{"formula": "GeS", "sg": "R3m", "xc": "PBEsol", "remark": "doubtful; without LO-TO splitting", "top zone-centre optical mode [1/cm]": 139}
{"formula": "TaScMg2", "sg": "Pmm2", "xc": "PET-OMat-S (machine-learned potential)", "remark": "without LO-TO splitting", "top zone-centre optical mode [1/cm]": 305}
{"formula": "AlNi2W", "sg": "Fm-3m", "case": "P = 16 GPa", "xc": "PBEsol", "remark": "without LO-TO splitting", "top zone-centre optical mode [1/cm]": 347}
{"formula": "Ni6PtCo", "sg": "Fm-3m", "xc": "PET-OMat-S (machine-learned potential)", "remark": "without LO-TO splitting", "top zone-centre optical mode [1/cm]": 292}